Simulation summary

According to r2SCAN+rVV10, the reaction N-H* + MoOF4 → N-MoOF3* + HF on β-Si3N4(0001) with 6.0 OH and 6.0 NH per nm² (1.50 nm² cell) (remark: other bonds change too; the slab has a lower form) has a length of the new Mo-N bond in the product of 2.08 Å.